[HSE06 hybrid DFT] (0 1 0) MgSnO2 surface (space group Ama2, No. 40), film thickness 9.3 Å: electron affinity (EA) = 2.20 eV
[DFT (PBEsol)] (11-20) YScCS surface (space group P6_3mc, No. 186), film thickness 7.1 Å: electron affinity (EA) = 2.75 eV
[r2SCAN meta-GGA] (0 1 0) In3Al2N3P2 surface (space group Cm, No. 8), film thickness 5.4 Å: electron affinity (EA) = 4.27 eV
[DFT (PBEsol)] CsMnVCl6 (space group P312), (11-20) surface, 9.5 Å film: electron affinity (EA) = 5.26 eV
[DFT (PBEsol)] (0 0 1) samarium oxyfluoride surface (space group Pnma, No. 62), film thickness 3.4 Å: electron affinity (EA) = 5.01 eV
[rVV10] ordered PtS0.75Se1.25 (space group Cm, No. 8), freestanding sheet, number of layers: 2 (remark: doubtful): electron affinity (EA) = 4.53 eV
[HISS] (1 0 0) CdZn2O3 surface (space group I-4m2, No. 119), film thickness 6.6 Å: electron affinity (EA) = 4.04 eV
[DFT-LDA] Ca2NH (space group Fd-3m), (110) surface, 8.8 Å film: electron affinity (EA) = 1.74 eV
[HSE06 hybrid DFT] (11-20) RbLiPbCl6 surface (space group P312, No. 149), film thickness 9.9 Å: electron affinity (EA) = 6.00 eV
[HISS] (1 0 0) Al3PAs2 surface (space group C2, No. 5), film thickness 17.8 Å: electron affinity (EA) = 4.26 eV
[HISS] (0 1 0) Ba2BiNbO6 surface (space group C2/m, No. 12), film thickness 6.0 Å: electron affinity (EA) = 1.99 eV
[r2SCAN meta-GGA] (10-10) aluminum oxide surface (space group P6_3/mmc, No. 194), film thickness 7.8 Å: electron affinity (EA) = 3.07 eV; vs experiment: Al2O3 (phase not stated): electron affinity 1.92 eV